compound	space group	system	theory	remark	result
2H-YCuO2	P63/mmc	manganese substituting for copper, 1 out of 8	HSE06	-	ΔE_sub -0.32 eV
cubic TaRu2	Fd-3m	-	vdW-DF-C09	-	density of states N(E) averaged over approximately E_F ± 0.4 eV 1.141 states/eV per atom
(11-20) rhombohedral Ba4Zn2In surface	R-3m	8.6-Å-thick slab	HSE06	-	density of states N(E) averaged over approximately E_F ± 0.2 eV 0.710 states/eV per atom
(110) tetragonal Ir3Ga2Al surface	P4/mmm	8.5-Å-thick slab	optB88-vdW	-	electron work function 5.05 eV
rhombohedral SrMnF6	R-3m	-	AM05	-	max. atomic spin moment m_s 2.611 μB
(10-11) rhombohedral RhPt2Sn4 surface	R-3m	10.9-Å-thick slab	HSE06	doubtful: it includes the strain energy of another functional's geometry	surface energy γ 0.91 J/m^2
(11-20) trigonal TaNi2P2 surface	P-3m1	14.6-Å-thick slab	TM	-	density of states N(E) averaged over approximately E_F ± 0.2 eV 0.559 states/eV per atom
orthorhombic Y2LuSc3Pd6	Immm	-	PET-OMAD-S (machine-learned potential)	-	aggregate shear-wave velocity V_S 1.818 km s⁻¹; Debye temperature from elastic wave velocities 229.2 K
(010) monoclinic Ta3NbV surface	C2/m	6.8-Å-thick slab	PBEsol	-	surface energy γ 2.55 J/m^2
hexagonal CoSn8	P-62m	-	r2SCAN	-	mean atomic volume 25.2 Å³ per atom
monoclinic BeAg2SnTe2S2	C2	-	BEEF-vdW	-	electron band mass 0.11 m_e
Hf3NbAl8	Cm	Si substituting for Al (site 2 of 4), 1 in 24	OFR2	-	density of states N(E) averaged over approximately E_F ± 0.4 eV 0.445 states/eV per atom